Within MACE-MPA-0 (machine-learned potential), orthorhombic Mn3Ni2AgP3 (Amm2) (+1.6% biaxial strain in the (001) plane) is found to have an energy difference ΔE with respect to the unstrained lattice of 3.340 meV atom⁻¹ and a direction-averaged in-plane stress σip (positive for tension) of 2.559 GPa. Within LDA, cubic WAg (Pm-3m) (at 2 GPa) is found to have an average volume per atom of 15.6 Å³ per atom. Within r2SCAN+D3(BJ), trigonal PbSi4C5 (P3m1) is found to have a computed bandgap of 0.15 eV. Within LDA, SnGe13 (Cm) (-2% biaxial strain in the (010) plane) is found to have an average volume per atom of 21.9 Å³ per atom.